{"formula": "a shorted capacitor of wurtzite Al0.67Sc0.33N (0001) between Ti-ended TiN(111) electrodes", "case": "8 cation planes thick, ordered alloy with zigzag chains of the rarer cation, rock-salt TiN strained to fit the film, single domain, with 1/3 O added for each outermost cation at its top interface, polarized toward the top interface, at the interface that the polarization points away from", "xc": "r²SCAN+rVV10", "remark": "not checked against measurements; the electrode is strained by up to 5.6%", "areal density of contacts between nitrogen in the film and titanium in the electrode [per nm²]": 25.3, "closest N(film)···Ti(electrode) contact [Å]": 2.22, "average N(film)–Ti(electrode) bond length [Å]": 2.30, "areal density of contacts between aluminum in the film and titanium in the electrode [per nm²]": 14.5, "closest Al(film)···Ti(electrode) contact [Å]": 2.63, "average Al(film)–Ti(electrode) bond length [Å]": 2.87}